rev-vdW-DF2//r2SCAN+rVV10 gives the reaction HfCp(NMe2)3 → C11H22HfN3* + H* (by C-H scission; HfCp(NMe2)3 = (cyclopentadienyl)tris(dimethylamido)hafnium) at a full inhibitor layer of thiophene (bound by thiophene → C4H4S*; 2.7 per nm²), less one molecule per cell, on W (110), bare (slab cell with a surface area of 1.48 nm²) (remark: not checked against measurements; from a constrained structure, not a true saddle; its electronic state is in doubt; the true top may be higher) an ETS relative to the separated reactants of -0.75 eV, a reaction barrier from the adsorbed state of 0.15 eV and a ΔETS, inhibited minus uninhibited surface, each at its best site of 1.91 eV. r2SCAN+rVV10 gives the reaction O-H* + Ru(EtCp)2 → O-Ru(EtCp)* + EtCpH (Ru(EtCp)2 = bis(ethylcyclopentadienyl)ruthenium) at a full inhibitor layer of trimethoxy(propyl)silane (bound by Si(nPr)(OMe)3 + H* → SiC5H13O2* + CH4O; 2.8 per nm²) on amorphous SiO2 with 4.1 OH per nm² (1.45 nm² cell) (remark: not checked against measurements; from a constrained structure, not a true saddle; one patch of a glass that a learned potential made; the slab has a lower form) an ETS relative to the separated reactants of 6.15 eV and a reaction barrier from the adsorbed state of 6.81 eV. optB88-vdW//r2SCAN+rVV10 gives the reaction O-H* + MoCl5 → O-MoCl4* + HCl at a full inhibitor layer of benzenethiol (bound by PhSH + OH* → C6H5S* + H2O; 2.7 per nm²), less one molecule per cell, on non-crystalline Al2O3 with 7.2 surface OH groups per square nanometer (slab cell with a surface area of 1.11 nm²) (remark: not checked against measurements; one patch of a glass that a learned potential made; the slab has a lower form) an ETS relative to the separated reactants of -0.36 eV, a reaction barrier from the adsorbed state of 1.47 eV, a ΔETS, inhibited minus uninhibited surface, each at its best site of 0.86 eV, an E(adsorbed products) − E(separated reactants) of -0.82 eV and a reaction energy from the separated reactants to the separated products of -0.56 eV. rev-vdW-DF2//r2SCAN+rVV10 predicts that the reaction RuCpEt(CO)2 → Ru(C5H5)Et(CO)* + CO (RuCpEt(CO)2 = dicarbonyl(cyclopentadienyl)(ethyl)ruthenium) at a full inhibitor layer of acetylacetone (enol) (bound by Hacac + NH2* → C5H7O2* + NH3; 3.4 per nm²) on a-Si3N4 with an areal density of 4.3 per nm² for NH2 and 4.3 per nm² for NH (slab cell with a surface area of 1.16 nm²) (remark: not checked against measurements; a structure isn't fully relaxed; from a constrained structure, not a true saddle; its edge-sharing tetrahedra may be unusually reactive; one patch of a glass that a learned potential made; the slab has a lower form) has an ETS relative to the separated reactants of 7.13 eV, a reaction barrier from the adsorbed state of 7.72 eV and a ΔETS, inhibited minus uninhibited surface, each at its best site of 5.68 eV. optB88-vdW//r2SCAN+rVV10 gives the reaction Ru(EtCp)2 → Ru(EtCp)* + EtCp* (Ru(EtCp)2 = bis(ethylcyclopentadienyl)ruthenium) at a full inhibitor layer of benzenethiol (bound by PhSH → C6H5S* + ½ H2; 5.4 per nm²) on bare Cu(111) (1.48 nm² cell) (remark: not checked against measurements; a surface atom is drawn up, over an unknown barrier; from a constrained structure, not a true saddle) an ETS relative to the separated reactants of 2.79 eV, a reaction barrier from the adsorbed state of 3.61 eV and a ΔETS, inhibited minus uninhibited surface, each at its best site of 3.02 eV. PBE0-D3(BJ) on r2SCAN+rVV10 geometries gives the reaction Si-O + HCl → Si-Cl + H-O of one molecule with one Si-O bond in methyl-terminated OSG (SiCOH) with Me/Si ≈ 0.67 (Si27C18O45H54 cell) (lowest of all such bonds tested) (remark: barely checked against measurements; the glass is a bond-switching model; probably about 0.2 eV too low, to judge by coupled cluster on molecules) a ΔE‡ (relative to the separated gas molecule and glass) of 0.76 eV. r2SCAN+rVV10 gives the reaction Ru(EtCp)2 → C14H17Ru* + H* (by C-H scission; Ru(EtCp)2 = bis(ethylcyclopentadienyl)ruthenium) at a full inhibitor layer of methanethiol (bound by MeSH → CH3S* + ½ H2; 6.3 per nm²), less one molecule per cell, on Ru (0001), bare (slab cell with a surface area of 1.57 nm²) (remark: not checked against measurements) an ETS relative to the separated reactants of 0.59 eV, a reaction barrier from the adsorbed state of 1.42 eV, a ΔETS, inhibited minus uninhibited surface, each at its best site of 2.88 eV and an E(adsorbed products) − E(separated reactants) of -0.03 eV. optB88-vdW//r2SCAN+rVV10 gives the reaction RuO3(OH)* + H2 → RuHO3* + H2O on TiN(111), with a full layer of O in the places of the next N, and H on one O in three, carrying the product of O-H* + RuO4 → O* and (RuO4·H)* (slab cell with a surface area of 0.93 nm²) (remark: not checked against measurements; a higher saddle may lie on the way; the reference surface relaxed to a lower form) an ETS relative to the separated reactants of 0.23 eV. r2SCAN+rVV10 predicts that the reaction O-H* + Hf(NMe2)4 → O-Hf(NMe2)3* + HNMe2 (Hf(NMe2)4 = tetrakis(dimethylamido)hafnium) at a full inhibitor layer of pyrrole (bound by pyrrole + OH* → C4H4N* + H2O; 3.3 per nm²), less one molecule per cell, on amorphous HfO2 with 6.7 OH per nm² (1.19 nm² cell) (remark: not checked against measurements; one patch of a glass that a learned potential made; the top may be a constrained point on the way into the layer) has an ETS relative to the separated reactants of -1.10 eV and a ΔETS, inhibited minus uninhibited surface, each at its best site of 0.95 eV. r2SCAN+rVV10 gives the reaction MoCl5 → MoCl4* + Cl* at a full inhibitor layer of aniline (bound by aniline → C6H6N* + ½ H2; 2.6 per nm²) on bare Mo(110) (1.54 nm² cell) (remark: not checked against measurements; from a constrained structure, not a true saddle; the inhibitors move aside, over an unknown barrier; the top may be a constrained point on the way into the layer) an ETS relative to the separated reactants of 0.11 eV. r2SCAN+rVV10 gives the reaction Si-CH3 + NH3 → Si-NH2 + CH4 of one molecule with one Si-CH3 bond in OSG network (SiCOH) of composition Si22C22O33H66 with as many CH3 groups as silicon atoms (one bond selected for low E_product, r = 1.84 Å, θ(Si–C–X) = 110°/112°/112°, nearest neighbors of attacked Si: 3 O and 1 C, of leaving C: 3 H and 1 Si) (remark: barely checked against measurements; the glass is a bond-switching model; probably about 0.2 eV too low, to judge by coupled cluster on molecules) a ΔE‡ (relative to the separated gas molecule and glass) of 2.36 eV and an activation energy relative to the molecule's lowest-energy state next to the bond of 2.69 eV. HSE06-D3(BJ)//r2SCAN+rVV10 gives the reaction Ru(tmm)(CO)3 → Ru(tmm)(CO)2* + CO (Ru(tmm)(CO)3 = tricarbonyl(trimethylenemethane)ruthenium) at a full inhibitor layer of 3-hexyne (bound by hexyne + H* → C6H11*; 2.8 per nm²) on Cu native-oxide surrogate, Cu2O(100) with 5.6 bridging OH per square nanometer (slab cell with a surface area of 1.43 nm²) (remark: not checked against measurements; a higher saddle may lie on the way; an unconfirmed saddle) an ETS relative to the separated reactants of 2.31 eV, a reaction barrier from the adsorbed state of 2.80 eV and a ΔETS, inhibited minus uninhibited surface, each at its best site of 1.28 eV.